Simulation summary

- monoclinic HfO2 [P21/c], vacancy of O, on the O site with 4 Hf neighbours at a mean 2.20 Å, net spin 1 μB at charge -1 and 2 μB at charge -2: DD-r2SCAN + one-dimensional multiphonon theory with HSE06 coupling (remark: the spin is unsure; from an extrapolated curve; such values missed their lab check badly, and real capture can be far faster) direct multiphonon electron capture cross-section at 300 K, charge state -1 4.8e-16 cm²